DFT results

Formula & Symmetry & System & Method & Remark & Result \\
\hline
MnYSi & P4/nmm & (100)-oriented surface, 3.9 Å thick film & PBEsol & - & largest spin moment on one atom 1.952 μB \\
FeRuTaSc & P4mm & (110)-oriented surface, 8.7 Å thick film & RPBE & - & magnetic moment 0.13 μB/atom \\
SnSi7 & Amm2 & neutral Sn vacancy, 32-atom cell & PBEsol & - & mean outward shift of the defect site's first shell of neighbours -0.383 Å; largest shift of a host atom 0.681 Å \\
Al2AsSb & P3m1 & neutral Al vacancy (next to 3 As and 1 Sb), 36-atom cell & HSE06 & doubtful: the step to a band edge, which was taken from another method's bands, may not hold here & theoretical gap between filled and empty levels 0.000 eV \\